Formula & Space group & Case & Functional & Remark & Softest optical mode frequency at q = 0 (negative if unstable) [cm⁻¹] \\
\hline
Sr$_{2}$MnMoO$_{6}$ & I4/m, No. 87 & - & PET-OMat-S (machine-learned potential) & - & -43.58 \\
TaSiC$_{2}$ & P-4m2, No. 115 & - & r²SCAN & - & 200.1 \\
NbRhAl$_{5}$ & P4/mmm, No. 123 & - & PET-OMAD-S (machine-learned potential) & - & 138.3 \\
In$_{4}$Bi & P-3m1, No. 164 & - & MACE-MPA-0 (machine-learned potential) & - & 12.58 \\
TaAsSe & P4/nmm, No. 129 & - & r²SCAN & - & 48.10 \\
FeCuSi & P63/mmc & - & r²SCAN & not the ground state; doubtful & -54.48 \\
Y$_{2}$MnS$_{4}$ & Fd-3m, No. 227 & - & PET-OMat-S (machine-learned potential) & - & 53.33 \\
HgIn4Sb4Te & R3m & - & PET-OMat-S (machine-learned potential) & - & 18.55 \\
C14H12F12I2N2 & P-1 & at 4 GPa & r2SCAN+D3(BJ) & - & 43.18 \\
Ti$_{2}$ZrPd$_{4}$Ge$_{2}$Si$_{2}$ & Immm, No. 71 & - & PET-OMat-S (machine-learned potential) & - & 79.25 \\
Sr$_{3}$Mg$_{4}$Y & P4/mmm, No. 123 & - & WC & - & 59.50 \\
Cd3Be2Se4Te & R3m & - & PET-OMAD-S+D3(BJ) (machine-learned potential) & - & 22.30 \\